DFT results

We ran r2SCAN+rVV10//rev-vdW-DF2 on the sublimation Al2(NMe2)4(Me)2(s) → Al2(NMe2)4(Me)2(g) (molecular crystal, space group P21/c, 4 formula units per primitive cell, hypothetical packing copied from the Ga analogue, an ordered model of a disordered crystal) (remark: the same calculation in rev-vdW-DF2 missed its lab check on differences between like compounds) and found that its static sublimation energy (no vibrations) is 109.8 kJ/mol and its sublimation enthalpy at 298 K (estimated as the static energy minus 2RT) is 104.8 kJ/mol. We ran rev-vdW-DF2 on the reaction MoCp2* + O* → Mo(cyclo[CCHCHCHCH])(Cp)* + OH* on Mo(110) (remark: this method missed its lab check) and found that its activation barrier from the separately adsorbed reactants is 1.49 eV. We ran HSE06 on r2SCAN geometries on an O vacancy holding one H (charge 0; as H on metal; the missing O was bonded to 2 Ga; nearest metals Ga at 1.2 Å, Ga at 2.2 Å, Ga at 3.2 Å, Ga at 3.5 Å and Ga at 3.5 Å) in amorphous Ga2O3 (a-Ga2O3) (remark: not checked against measurements; a learned potential made the glass; this form is never the stable one in HSE06) and found that its standard deviation of the whole ESR pattern from In, Ga and H hyperfine splittings is 61.5 mT, its standard deviation of the whole ESR pattern from In, Ga and H hyperfine splittings (without the nucleus that adds most) is 9.9 mT and its participation ratio of the spin (as a share of a cell of about 180 atoms) is 0.023. We ran B3LYP-D4/C-PCM on the first intermediate in the aqueous cleavage of the Si-Si bond of Si(OSiH3)2(SiH3)-SiH3 (a cluster model of silicon under its native oxide) by F⁻ (3 further explicit waters, etchant at 1 mol/L, associative path; at this point: adduct) and found that its Si-Si distance (bond to the leaving group) is 2.353 Å, its Si-F distance (new bond) is 1.852 Å and its angle between the new bond and the bond to the leaving group is 89 degrees. When vapor-phase SiH2Cl2 addition to WO2Cl2 producing WO(SiH2ClO)Cl3 is calculated with PBE0-D3(BJ)//ωB97X-D3(BJ) (remark: not checked against measurements), the reaction enthalpy at 298 K is -60.8 kJ/mol. We ran HISS on interstitial H near the interface of amorphous Al2O3 on amorphous InGaZn4O7 (0.8 Å into the amorphous Al2O3 from interface 1, bonded to 1 O at charge +1, bonded to 1 Ga at charge -1) (remark: one site in one model; shallow levels aren't counted) and found that its stable charge across the gap of amorphous InGaZn4O7 is 1 e. We ran DD-r2SCAN on interstitial N in alpha-Al2O3 in R-3c (in its lowest form at each charge) (remark: not checked against measurements) and found that its lowest principal value of the elastic dipole (positive if it expands the crystal) (charge -1, Fermi level at the valence band top) is 8.5 eV, its middle principal value of the elastic dipole (positive if it expands the crystal) (charge -1, Fermi level at the valence band top) is 16.1 eV and its highest principal value of the elastic dipole (positive if it expands the crystal) (charge -1, Fermi level at the valence band top) is 25.3 eV. We ran HSE06 (partly with r2SCAN force constants) + T-matrix and Boltzmann transport on Sn substituting for As in indium arsenide (defect charge -1, concentration 1e20 cm⁻³, carrier-phonon scattering not included) (remark: the same calculation in r2SCAN missed its lab check on dopants that give free carriers; the defect's scattering is probably a little low) and found that its lattice thermal conductivity at 300 K (free paths limited by boundaries to 20 nm) is 2.94 W/(m K), its lattice thermal conductivity at 300 K (free paths limited by boundaries to 100 nm) is 6.18 W/(m K) and its lattice thermal conductivity at 300 K (free paths limited by boundaries to 1000 nm) is 12.4 W/(m K). When the etch step (*O)3Ti(OH) + HF(g) → (*O)3TiF + H2O(g) (HF replacing OH; Ti in place of the reacting Si atom) on α-cristobalite SiO2(101) at a single-silanol coverage of 4.9 groups/nm² (in-plane cell area of 1.63 nm²) is calculated with HSE06-D3(BJ)//r2SCAN+rVV10 with a ωB97M-V cluster correction (remark: r2SCAN+rVV10 missed its lab check on barriers; a higher saddle may lie on the way; the saddle covers only a later part of the step; the saddle covers only part of the step), the reverse barrier (from the adsorbed products) is 0.18 eV. When the V_Ru–B complex in cubic ruthenium monosilicide in Pm-3m is calculated with r²SCAN (remark: not checked against measurements), the log10 of the vacancies per host atom needed to trap half of the B (100 °C) is -10.7, the log10 of the vacancies per host atom needed to trap half of the B (400 °C) is -6.5 and the log10 of the vacancies per host atom needed to trap half of the B (800 °C) is -4.5. When a Zn atom (bonded to 4 O; 3.08 Å from the defect) at an O vacancy holding one H (charge +1; as H on metal; the missing O was bonded to 2 Ga and 1 Zn; nearest metals Ga at 1.8 Å, Ga at 1.9 Å, Zn at 2.6 Å, Zn at 3.0 Å and Zn at 3.2 Å) in low-density amorphous InGaZnO4 (5.24 g/cm³) is calculated with LAK on r2SCAN geometries (remark: such values missed their lab check; a learned potential made the glass), the quadrupole coupling C_Q of ⁶⁷Zn is 28.1 MHz. When V_N near the interfaces of SiO2 on polar-terminated Al0.25Ga0.75N (1.3 Å into the Al0.25Ga0.75N from interface 1, the metal face, (0001), of Al0.25Ga0.75N against SiO2, total charge +2, reaction: H in the N vacancy → the vacancy + H on a nearby anion) is calculated with r²SCAN (remark: one path at one site in one model; may include a change elsewhere in the stack; not checked against measurements), the forward barrier is 1.49 eV, the reverse barrier is 2.06 eV and the reaction energy (final less initial state) is -0.57 eV. When Pca2₁ ZrO2 with 6.25% Sb on cation sites, compensated by vacancies on 1.56% of O sites (zero stress, single Zr30Sb2O63 SQS cell, homogeneous polarization switching with polar and spacer layers interchanged) is calculated with r²SCAN (remark: not checked against measurements), the switching barrier is 48.8 meV per formula unit, the energy of the reversed state relative to the start, with the dopants left in place is 22.5 meV per formula unit and the spontaneous polarization (half the charge switched along c) is 43.8 μC/cm². We ran r²SCAN on substitutional N at the O site in orthorhombic Hf0.5Zr0.5O2 between TiN(111) electrodes with an excess of 5.6 O per nm² (1.3 angstrom from the electrode's outer atomic plane at interface no. 2, bonding partners 3 Ti and 1 Zr, 6.3×10¹³ per square centimetre) (remark: one site in one model; the oxide holds a little charge at the Fermi level; only its sign was checked against measurements) and found that its shift of the electron barrier (positive if the effective work function rises) is 0.07 eV. When an intermediate of the gas-phase silylation Rh(hfac)(CO)2 + Si2H6 → Rh(SiH3)(CO)2 + SiH3OC(CF3)(CHC(CF3)(O)) (singlet, whose only reacting bonds are the old Rh-O and the new Rh-Si; hfac: hexafluoroacetylacetonate) is calculated with r2SCAN-D4//ωB97X-D3(BJ) (remark: not checked against measurements), the enthalpy at 298 K relative to the separated reactants is -41.9 kJ/mol. When the step in which adsorbed BH3 and adsorbed Cl react to give adsorbed BH2 and adsorbed HCl on Rh(111) is calculated with r2SCAN+rVV10//rev-vdW-DF2 (remark: the same calculation in rev-vdW-DF2 missed its lab check; probably too high; only an estimate, as no saddle converged; the slab's lower magnetic state isn't used), the activation barrier from the separately adsorbed reactants is 1.77 eV.